Q: What does r2SCAN+rVV10 give for Cd1 Cs1 Nd1 Te3 (Cmcm, No. 63) (absolute temperature 300 K)?
A: The median free path ℓ of the phonons that carry heat is 14 nm, the κ-weighted median phonon speed is 1.3 km s⁻¹ and the thermal-conductivity-weighted median phonon lifetime is 11 ps.

Task: estimate the DFT (r2SCAN) result for shimazakiite-4O (Ca2B2O5) (absolute temperature 600 K).
Answer: median free path ℓ of the phonons that carry heat 9.4 nm, κ-weighted median phonon speed 3.3 km s⁻¹ and thermal-conductivity-weighted median phonon lifetime 2.6 ps

Q: What does DFT (r2SCAN) give for Zr2Ni2InBi (I-42d) (at 600 K)?
A: The median free path ℓ of the phonons that carry heat is 29 nm, the κ-weighted median phonon speed is 2.6 km s⁻¹ and the thermal-conductivity-weighted median phonon lifetime is 11 ps.

Q: What does DFT (r2SCAN) give for Ca1 O6 Ru2 (P-31m, No. 162) (absolute temperature 300 K)?
A: The median free path ℓ of the phonons that carry heat is 23 nm, the κ-weighted median phonon speed is 2.8 km s⁻¹ and the thermal-conductivity-weighted median phonon lifetime is 8.4 ps.